Calculated properties

At the PBEsol+DMFT level, inverse Heusler Fe$_2$CoSi shows a maximum PM-phase persistent d-shell moment of 2.407 Bohr magnetons and a maximum equal-time d-shell moment of 2.651 Bohr magnetons.

According to DFT (r2SCAN), indium replacing gallium (In$_{\mathrm{Ga}}$) (next to 1 N) in trigonal Ga$_3$N$_2$P in No. 156 (site fraction 1/12) has an energy of substitution of 1.79 eV.

According to DFT (r2SCAN), hexagonal Rh-Sn compound Rh$_3$Sn (10$\bar{1}$0) in No. 194 (4.8 Å thick film) has a work function of 4.66 eV.

According to DFT (PBEsol), a neutral aluminum monovacancy (V$_{\mathrm{Al}}$) (site 3 of 4) in monoclinic Fe-Al compound FeAl$_5$ in No. 11 (in the iron-rich limit, using a cell of 36 atoms) has a defect formation energy of 1.21 eV.

According to rev-vdW-DF2, a neutral silicon antisite on the tin site (Si$_{\mathrm{Sn}}$) in monoclinic CdSnSiO$_5$ in No. 15 (48-atom simulation cell, with respect to the elemental phases) (remark: doubtful: it includes the strain energy of another functional's geometry) has a defect formation energy of -2.40 eV.

According to hybrid DFT (HSE06), tetragonal La-Ag-Al compound La$_5$Ag$_4$Al (101) in No. 123 (11.0 Å thick film) has a computed bandgap of 0.00 eV.

According to PET-OMat-S (machine-learned potential), tellurium replacing sulfur (Te$_{\mathrm{S}}$) in tetragonal Nb$_5$S$_4$ (niobium sulfide) in No. 87 (site fraction 1/12) has an energy of substitution of 1.40 eV.

According to hybrid DFT (HSE06), monoclinic Mn-Fe-Co compound MnFe$_3$Co (010) in No. 8 (5.9 Å thick film) (remark: doubtful: it includes the strain energy of another functional's geometry) has a surface energy per unit area of 2.12 J m-2.

At the DFT (r2SCAN) level, the (100) surface of AmOCl in P4/nmm (7.9 Å film) shows a net magnetic moment μ of 2.00 μ_B/atom.

At the r²SCAN+rVV10 level, the (100) surface of Ni3Fe in P4/nmm (7.3 Å film) (remark: doubtful: it includes the strain energy of another functional's geometry) shows a surface energy per unit area of 2.85 J m-2.

At the r²SCAN+SOC level, zinc replacing thallium (Zn$_{\mathrm{Tl}}$) in orthorhombic KTlSe$_3$ (potassium thallium selenide) in No. 36 (site fraction 1/8) (remark: doubtful: it includes the strain energy of another functional's geometry) shows an energy of substitution of 0.84 eV.

At the DFT (PBEsol) level, a neutral cobalt monovacancy (V$_{\mathrm{Co}}$) (next to 10 Co and 2 Ga) in cubic Co-Ga compound Co$_7$Ga in No. 225 (simulation box of 32 atoms) shows a N(E) within ~0.4 eV of E$_F$ of 1.369 states/eV per atom, a degree of spin polarisation around E$_F$ of -57.30 %, a net spin magnetic moment per cell of 38.53 Bohr magnetons and a largest single-site spin moment (m$_{max}$) of 1.601 Bohr magnetons.

According to DFT (PBEsol), hexagonal Ba-Ga-Al compound BaGaAl in No. 187 has a bulk elastic modulus of 40 GPa.

According to hybrid DFT (HSE06), a neutral zinc monovacancy (V$_{\mathrm{Zn}}$) (next to 2 Se and 2 Te) in monoclinic Cd$_4$Zn$_2$Se$_5$Te in No. 8 (simulation box of 36 atoms) (remark: doubtful) has a net spin magnetic moment per cell of 2 Bohr magnetons.

According to hybrid DFT (HSE06), the (11$\bar{2}$0) face of trigonal PdPt$_2$NiGe$_2$ (palladium platinum nickel germanide) in No. 156 (6.0 Å thick film) has a computed bandgap of 0.00 eV.

At the DFT (PBEsol) level, V4O9Br in Cm (middle pair) shows a net spin magnetic moment per cell of 2 Bohr magnetons and a largest single-site spin moment (m$_{max}$) of 0.477 Bohr magnetons.

At the hybrid DFT (HSE06) level, a neutral Cu vacancy (next to 1 Au and 11 Cu) in AuCu4 in Immm (35-atom cell, Cu-rich) (remark: doubtful: it includes the strain energy of another functional's geometry) shows a defect formation energy of 1.03 eV.

According to DFT (r2SCAN), the (11$\bar{2}$0) face of rhombohedral Ni$_3$Si$_4$ (nickel silicide) in No. 166 (9.0 Å thick film) has a work function of 4.92 eV.

At the DFT (PBEsol) level, a neutral arsenic monovacancy (V$_{\mathrm{As}}$) in orthorhombic In$_4$AsSb$_3$ in No. 25 (32-atom simulation cell, with respect to the elemental phases) shows a defect formation energy of 2.31 eV.

According to DFT (PBEsol), tetragonal Mg-Ag-Zn compound MgAgZn$_2$ in No. 139 has a N(E) within ~0.4 eV of E$_F$ of 0.262 states/eV per atom.

At the r²SCAN+D3(BJ) level, tetragonal Pd-Pt-Al-In compound Pd$_4$Pt$_2$AlIn in No. 139 shows a formation energy from the elements of -0.55 eV per atom.

According to PET-MAD-S 1.6 (machine-learned potential), ZrNb2MoN4 in P3m1 has a lowest zone-center optical phonon frequency (negative if imaginary) of 104.3 cm-1.

At the DFT (PBEsol) level, Ti3V2C5 in C2/m (remark: without LO-TO splitting) shows a highest phonon wavenumber at q = 0 (without LO–TO splitting) of 688 cm-1.

At the hybrid DFT (HSE06) level, hexagonal La-In-Sn compound La$_6$InSn$_2$ (10$\bar{1}$0) in No. 189 (22.6 Å thick film) shows a N(E) within ~0.2 eV of E$_F$ of 1.064 states/eV per atom.

According to DFT (r2SCAN), the (11$\bar{2}$0) face of rhombohedral SrNiSi$_2$ (strontium nickel silicide) in No. 160 (7.8 Å thick film) has a computed bandgap of 0.00 eV.

According to HSE12, trigonal Ta$_2$Nb$_2$CN$_3$ (11$\bar{2}$0) in No. 164 (6.1 Å thick film) has a computed bandgap of 0.00 eV.

At the DFT (r2SCAN) level, Ta10BiSb in C2/m shows a N(E) within ~0.4 eV of E$_F$ of 0.644 states/eV per atom.

According to DFT-LDA, monoclinic Cu$_2$InAlO$_4$ (copper indium aluminum oxide) in No. 10 has a computed max. energy gap near E$_F$ of 0.939 eV and a computed energy gap between occupied and unoccupied states of 0.939 eV.

According to hybrid DFT (HSE06), bromine replacing boron (Br$_{\mathrm{B}}$) in orthorhombic TiB (titanium boride) in No. 62 (site fraction 1/16) has an energy of substitution of 4.00 eV.

At the CAM-B3LYP level, V substituting for W in CaWO4 in I41/amd (1 in 6) shows a computed max. energy gap near E$_F$ of 4.534 eV, a computed energy gap between occupied and unoccupied states of 3.949 eV, a net spin magnetic moment per cell of 1 Bohr magnetons and a largest single-site spin moment (m$_{max}$) of 0.279 Bohr magnetons.

According to HSE06+D3(BJ), a 2D sheet of trigonal TaSeTe in No. 156 (1 layer thick) (remark: doubtful) has a work function of 4.73 eV.

At the RPA@r²SCAN level, rhombohedral Na$_5$LiO$_6$ (sodium lithium oxide) in No. 155 (remark: doubtful: it includes the strain energy of another functional's geometry) shows a formation energy from the elements of -1.26 eV per atom.